DFT results

Within r2SCAN+rVV10, a Pt atom (in C9H15Pt; bonded to 8 C) of the adsorbed product of the step Pt(MeCp)Me3 → C9H15Pt* + H* (Pt(MeCp)Me3 dissociates at a C-H bond of the ring's methyl) on (2×2) phase of fcc-site O on Ir(111) at 1/4 ML coverage (surface concentration Γ = 0.98 nm⁻²) (remark: the product may have lower forms) is found to have a minimum bond distance r_min(Pt–C) of 2.05 angstrom, a maximum Pt–C bond length of 2.43 angstrom and a height above the topmost non-hydrogen atom of the adsorbate-free surface of 3.5 angstrom.